Simulation summary

Q: What does r²SCAN on HSE06 geometries give for Ni replacing B in boron nitride (BN) [F-43m] (q = 0, S = 3/2, approximately Td symmetry)?
A: The net spin magnetization summed over all B sites is 0.05 electrons, the net spin magnetization summed over all N sites is 1.25 electrons and the net spin magnetization summed over all Ni sites is 1.71 electrons.

Task: estimate the PBEsol on HSE06 geometries result for B replacing Mg paired with Ga replacing Mg in magnesium monoxide (MgO) [Fm-3m] (charge state +1, total spin 1/2, point group approx. Cs) (remark: this charge is never the stable one).
Answer: net spin magnetization summed over all B sites 0.53 electrons, net spin magnetization summed over all Ga sites 0.01 electrons, net spin magnetization summed over all Mg sites 0.13 electrons and net spin magnetization summed over all O sites 0.33 electrons

Q: What does PBEsol on HSE06 geometries give for B on Si's site next to Hf on Si's site in beta-Si3N4 [P63/m] (charge 0, spin 1/2, about Cs symmetry)?
A: The net spin magnetization summed over all B sites is -0.01 electrons, the net spin magnetization summed over all Hf sites is 0.00 electrons, the net spin magnetization summed over all N sites is 0.99 electrons and the net spin magnetization summed over all Si sites is 0.02 electrons.